Task: estimate the mBEEF result for monoclinic Pd4Cu3Sn2 (C2/m).
Answer: DOS near E_F (about ±0.4 eV) 0.304 states/eV per atom

Task: estimate the HSE06 result for trigonal Ra2SrCd6As6 (P-31m).
Answer: energy relative to the composition-weighted average of RaCd2As2 and SrCd2As2 in their P-3m1 forms 10.06 meV per atom

Task: estimate the HSEsol result for a (1 1 0)-oriented surface of orthorhombic V3Mo (Cmcm) (4.9 Å thick layer).
Answer: work function φ 3.9 eV

Task: estimate the HSE06 result for Ta_{Hf} in cubic Laves phase HfFe2 (Ta doping level: 25%).
Answer: DOS near E_F (about ±0.4 eV) 0.334 states/eV per atom, degree of spin polarisation around E_F 51.38 %, total spin moment per cell 17.02 μ_B and maximum site-projected spin moment 3.001 μ_B